DFT results

compound	space group	functional	450 nm reflectance [%]	550 nm reflectance [%]	633 nm reflectance [%]	650 nm reflectance [%]
SrMgAg2	P63/mmc	r2SCAN	73	71	74	74
CuRu2Y4Zn	R-3m	r2SCAN	49	46	50	51
CMoTa	P3m1	r2SCAN	49	52	55	56
Ca2Ag5Ga2	P4/mmm	r2SCAN	68	73	73	72
Y3Pt8Cu	R3m	r2SCAN	59	59	54	53
La2Ni4AgSb3	P-4m2	r2SCAN	41	46	47	48
Sb4SeY5	I4/mmm	r²SCAN+rVV10	37	37	38	37
BiPd2Sr	R-3m	r²SCAN+rVV10	31	48	55	56
GaP3Te4Y8	R-3m	r²SCAN+rVV10	32	26	25	25
SeSiY2	I41/amd	r2SCAN	35	34	34	36
Al9LaNi2	I41/amd	r2SCAN	62	66	64	65
Au4CaCuZn2	R-3m	r2SCAN	64	74	78	79
BiGaIn2	P4/mmm	r²SCAN+rVV10	86	85	86	86
LaNiZn	Pnma	r2SCAN	57	58	57	57
Ba3Au3In8	Immm	r2SCAN	62	62	60	60
GaMn2N	P63/mmc	r2SCAN	48	52	54	55
La2Ni3GaGe4	P-4m2	r2SCAN	45	47	49	49
Cu2Hf2Sn	P4/mbm	r2SCAN	49	50	54	54
NbPd2	I4/mmm	r2SCAN	53	50	49	50
Heusler Cu2InTi	-	r2SCAN	37	35	41	42
Ca6PtP2	P-62m	r²SCAN+rVV10	27	30	36	37
CrRh2	I4/mmm	r2SCAN	66	71	71	71
SrFeF6	R-3m	r²SCAN+U	4	9	8	8
P2TaTi	P-3m1	r2SCAN	47	50	52	52